{"compound": "H diffusion along the Σ11 (113)[1-10] symmetric tilt grain boundary in fcc Ir", "method": "RPBE", "remark": "the same calculation in r2SCAN missed its lab check", "energy difference between substitutional H and the most stable state of H there [eV]": 0.82, "interstitial H energy relative to the most stable H site there [eV]": 0.00}
{"compound": "gaseous FeBr2(CO)", "system": "name: dibromo(carbonyl)iron", "method": "G0W0@ωB97X-D3(BJ)//ωB97X-D3(BJ)", "remark": "not checked against measurements", "binding energy of occupied level 7, counted from the highest, with levels of like energy grouped [eV]": 11.4, "binding energy of occupied level 8, counted from the highest, with levels of like energy grouped [eV]": 11.5, "binding energy of occupied level 9, counted from the highest, with levels of like energy grouped [eV]": 12.4, "binding energy of occupied level 10, counted from the highest, with levels of like energy grouped [eV]": 12.6, "binding energy of occupied level 11, counted from the highest, with levels of like energy grouped [eV]": 13.3, "binding energy of occupied level 12, counted from the highest, with levels of like energy grouped [eV]": 14.2}
{"compound": "ionizing collision of an electron with a free TaCl2Br3 molecule producing TaClBr3 + Cl⁺ + 2e", "method": "CCSD(T)//ωB97X-D3(BJ)", "remark": "not checked against measurements", "thermochemical threshold at 0 K [eV]": 16.41}
{"compound": "Ga/1T-ZrS2 monolayer (single adatom)", "method": "HSE06+D3(BJ)//r2SCAN+rVV10", "remark": "the same calculation in r2SCAN+rVV10 missed its lab check on metal adatoms; D3's coefficients switch near this geometry; the program warned about an electronic state; may depend on the cell and k-mesh", "adatom adsorption energy, E_ads = E(slab+atom) − E(slab) − E(atom) [eV]": -2.466}
{"compound": "reaction TiCpCl3* → TiCl3* + (Cp)* on Al-terminated γ-TiAl(110) precovered with 19.0 Ti per nm²", "system": "A = 1.37 nm²", "method": "harmonic transition-state theory on rev-vdW-DF2", "remark": "this method missed its lab check on clean surfaces' barriers; the surface itself rearranges; the layer rearranges into a lower form than its reference; an adsorbed state may be short-lived; it may split as it lands; the barrier may be far too high, as the path may not begin at the reactant's lowest pose; the path may rise further; only an estimate, as no saddle converged; may be too fast, as any rise to the separated fragments isn't counted", "log10 k_fwd (s⁻¹) at 200 °C": 4.2, "log10 k_fwd (s⁻¹) at 300 °C": 5.7, "log10 k_fwd (s⁻¹) at 400 °C": 6.7}
{"compound": "AlH(CH3) adsorbate on the Al3Sc(111) slab with mixed Al–Sc termination and a pre-existing I adlayer of 5.2 atoms/nm²", "system": "A = 1.16 nm²", "method": "r2SCAN+rVV10//rev-vdW-DF2", "remark": "the same calculation in rev-vdW-DF2 missed its lab check on clean surfaces; an adsorbed state may be short-lived", "change in adsorption energy relative to the clean surface (positive = weaker binding) [eV]": 0.30}
{"compound": "the intermediate in the aqueous cleavage of the Si-H bond of SiH2(SiH3)-H (a cluster model of silicon) by HF2⁻ with NH4⁺", "system": "3 further explicit waters, etchant at 1 mol/L, its parts already together, associative path; at this point: adduct", "method": "B3LYP-D4/C-PCM", "Si–H distance to the leaving group [angstrom]": 1.489, "Si-F bond length (entering group) [angstrom]": 1.946, "angle of the new bond relative to the bond to the leaving group [°]": 86}
{"compound": "the aqueous cleavage of the B-O bond of BF2-OSi(OH)3 (a cluster model of borosilicate glass) by HF with H3O⁺", "system": "3 further explicit waters, etchant at 1 mol/L, its parts already together, associative path", "method": "ωB97M-V/SMD//B3LYP-D4", "remark": "this method missed its lab check; rough, as its top isn't a saddle", "log10(k_Eyring/s⁻¹) per bond at 25 °C with 1 mol/L pre-associated etchant": 1.4}